Simulation summary

BaMgTl (space group P4/nmm); r²SCAN; enthalpy of formation: -0.41 eV per atom
Y8Si3Te3S (space group R-3m); r2SCAN+rVV10; V/N: 27.6 Å³/atom